Simulation summary

Within one-shot HSE06 on r²SCAN+rVV10 orbitals and geometries, an unsupported (101) nanosheet comprising 6 cationic layers of t-Hf0.5Zr0.5O2 (P42/nmc) (indexed on a 3.6 × 3.6 × 5.2 Å cell, Hf and Zr in alternate planes, with 2 H2O taken up on each face, doped with 1 La for Hf and 1 interstitial H per 45 Å² cell, dopants in the second cation layer at the face with the higher vacuum level before doping) (remark: the same calculation in r2SCAN+rVV10 missed its lab check) is found to have a La segregation energy with respect to the middle of the slab (negative values favour segregation) of -0.432 eV per La. a free-standing (010) film of 6 cation layers cut from polar orthorhombic (Pca21) HfO2 (polar axis c, 2×1 cell, bare, doped with 1 La for Hf and 1 interstitial H per 53 Å² cell, dopants in the outermost cation layer at the face with the higher vacuum level before doping) was studied in one-shot HSE06 on r²SCAN+rVV10 orbitals and geometries (remark: the same calculation in r2SCAN+rVV10 missed its lab check), where its La segregation energy with respect to the middle of the slab (negative values favour segregation) equals -2.052 eV per La.